Within r²SCAN+U, Cu2F5K (space group Imma) is found to have a mean Bader charge (K) of 0.92 e, a mean Bader charge (Cu) of 1.40 e and a mean Bader charge (F) of -0.74 e.

Rh6Pt (space group C2/m) was studied in r2SCAN, where its energy of formation equals -0.01 eV/atom.